Ba1 Cu1 Te2 [No. 129], +1% biaxial strain in the (001) plane, other dimensions held
functional: r²SCAN
electronic density of states near the Fermi level (within about 0.2 eV): 0.243 states/eV per atom
elastic strain energy: 1.999 meV atom⁻¹
average in-plane stress (tensile positive): 0.959 GPa

Al3 Cu2 Ir2 [No. 107]
functional: optB88-vdW
electronic density of states near the Fermi level (within about 0.2 eV): 0.224 states/eV per atom

Ir1 Ni2 Si4 V2 [No. 156]
functional: PBEsol
electronic density of states near the Fermi level (within about 0.2 eV): 0.541 states/eV per atom
electron spin polarization in an energy window around EF: 36.08 %
maximum spin magnetic moment on a single atom: 0.622 μB
magnetocrystalline anisotropy energy (MAE, easy axis positive): -0.027 meV atom⁻¹
K_MCA (> 0 for an easy axis): -0.303 MJ/m³
orbital part of the moment on the most strongly magnetic element: -0.011 μB

Cr1 Ir1 O6 Tl1 [No. 149]
functional: PBEsol
remark: doubtful
electronic density of states near the Fermi level (within about 0.2 eV): 0.572 states/eV per atom
maximum spin magnetic moment on a single atom: 1.342 μB

Pt1 Rh1 W6 [No. 123]
functional: rSCAN
electronic density of states near the Fermi level (within about 0.2 eV): 0.858 states/eV per atom

Al2 Ni1 Pt2 Ru3 [No. 123]
functional: LDA
electronic density of states near the Fermi level (within about 0.2 eV): 0.951 states/eV per atom

PtRu [R-3m]
functional: BEEF-vdW
electronic density of states near the Fermi level (within about 0.2 eV): 1.518 states/eV per atom
avg. Fermi velocity vF: 4.106 10⁵ m/s

Hg3 Pb1 Te4 [No. 221]
functional: PBEsol
electronic density of states near the Fermi level (within about 0.2 eV): 0.498 states/eV per atom

Ni2 Rh1 Sn1 [No. 123]
functional: PBEsol+SOC
electronic density of states near the Fermi level (within about 0.2 eV): 1.091 states/eV per atom
maximum spin magnetic moment on a single atom: 0.184 μB
largest magnitude of the atomic orbital moment μL: 0.016 μB

Cu2 Ta1 [No. 71]
functional: r²SCAN
electronic density of states near the Fermi level (within about 0.2 eV): 0.317 states/eV per atom
avg. Fermi velocity vF: 5.395 10⁵ m/s

Al1 La2 Si1 [No. 38]
functional: optB88-vdW
electronic density of states near the Fermi level (within about 0.2 eV): 0.778 states/eV per atom
polycrystalline shear modulus in the Voigt-Reuss-Hill approximation: 35.14 GPa
VRH Young's modulus: 87.15 GPa
Poisson's ratio (Hill): 0.240
speed of sound (longitudinal, polycrystalline): 4.538 km s⁻¹
transverse acoustic velocity vT in polycrystalline form: 2.655 km s⁻¹

Ga5 Lu1 Ni1 [No. 123], +4.5% biaxial strain in the (001) plane
functional: r²SCAN+SOC
electronic density of states near the Fermi level (within about 0.2 eV): 0.373 states/eV per atom
elastic strain energy: 33.09 meV atom⁻¹
average in-plane stress (tensile positive): 6.616 GPa

face-centered cubic W
functional: r²SCAN
electronic density of states near the Fermi level (within about 0.2 eV): 1.248 states/eV per atom
avg. Fermi velocity vF: 4.764 10⁵ m/s

Pt [No. 225]
functional: r²SCAN
electronic density of states near the Fermi level (within about 0.2 eV): 1.766 states/eV per atom
avg. Fermi velocity vF: 4.276 10⁵ m/s

Hf1 S6 Sn1 Ta1 [No. 8]
functional: HSE06
electronic density of states near the Fermi level (within about 0.2 eV): 0.196 states/eV per atom

Ga2 Ti1 [No. 65], +2.4% uniaxial strain along [010], other dimensions held
functional: r²SCAN-L
electronic density of states near the Fermi level (within about 0.2 eV): 0.441 states/eV per atom